Calculated properties

CdGa2SnP4 (space group I-42m) by HSE06+D3 -> net magnetic moment μ 0.00 μB/atom
hafnium zirconium oxide Hf2ZrO3 (space group P-62m, No. 189), temperature: 300 by HSE -> lattice thermal conductivity (LTC) along the highest-LTC direction, HSE06-BTE, 300 K 31.01 W m-1 K-1, Tr(κ_L)/3 of the isotope-pure crystal at 300 K from the phonon Boltzmann equation with HSE06 30.51 W m-1 K-1, relative contribution of four-phonon processes to the scattering of heat-carrying modes at 300 K, from the Boltzmann transport equation with HSE06 3.0 %, cutoff MFP giving half of the total lattice thermal conductivity at 300 K by the BTE with the HSE06 hybrid functional 82.8 nm, a-axis lattice thermal conductivity at 300 K (BTE, HSE06) 27.98 W m-1 K-1, phononic thermal conductivity κ_ph parallel to the crystallographic b axis at 300 K from the BTE at the HSE06 level 27.98 W m-1 K-1
indium niobium oxide InNbO3 (space group R3m, No. 160) by r²SCAN -> theoretical density 6.19 g/cm³, formation energy with respect to competing phases 180 meV per atom, cohesive energy 5.64 eV atom⁻¹
NbO (niobium(II) oxide) (space group Pm-3m, No. 221), (100)-oriented surface by r²SCAN -> surface energy 1.67 J m-2
magnesium vanadium boride MgV2B6 (space group R-3m, No. 166) by r²SCAN -> formation energy from the elements -0.61 eV atom⁻¹
GeSe2 (germanium(IV) selenide) (space group P21/c, No. 14) by HSE06 with spin-orbit coupling -> theoretical band gap E_g 2.02 eV; vs experiment: GeSe2 (amorphous, glass): optical gap = 2.24 eV (approximate)
potassium aluminum tin phosphide KAl3SnP4 (space group P63mc, No. 186) by HSE -> theoretical band gap E_g 1.52 eV
cadmium indium lead phosphide CdIn2PbP4 (space group I-4, No. 82), (100)-oriented surface by r2SCAN+rVV10 -> surface energy 0.77 J m-2
Be5Al3B4 (space group P-43m), spin-orbit: if heavy by r²SCAN -> ω_log 53.4 meV, product λ⟨ω²⟩ of EPC constant and mean square phonon frequency in r2SCAN, with any SOC correction 919 meV²
alpha-Bi2O2(SeO3) by r2SCAN, of the electrons alone, at long wavelengths -> linear birefringence 0.123, real part of the refractive index 2.186
LiTi2O4 spinel (111) surface by r²SCAN -> surface energy 1.20 J m-2
silver ruthenium telluride Ag2Ru3Te7 (space group Pmn21, No. 31), gap: HSE06, wavelength: 438, period: 120, width: 36, height: 180 by Meep, on r2SCAN -> extinction ratio of the wire grid at 438 nm 60.3 dB, transmission of the wire grid at 438 nm 58 %
InGeSiP (space group Cc, No. 9) by r2SCAN+rVV10 -> theoretical density 4.47 g/cm³, formation energy with respect to competing phases 64 meV per atom, cohesive energy 3.88 eV atom⁻¹
LuTaO4 (space group P2/c) by HSE -> theoretical band gap E_g 6.04 eV
potassium copper oxide K3CuO2 (space group P41212, No. 92) by r2SCAN+U, Reuss's bound at 300 K -> bulk modulus at 300 K (Reuss average, r2SCAN+U) 29.4 GPa
Co3RhSn3Ge3Te6 (space group R-3, No. 148) by r²SCAN -> volume per atom 22.8 Å³/atom